Computed values

NiAgRuCu2Al5 (Cm) by PBEsol (remark: doubtful: the cell and its end members may not have kept one structure) -> mixing enthalpy with respect to Cm NiAg2Cu2Al5 and Cm NiRu2Cu2Al5 -7.690 meV/atom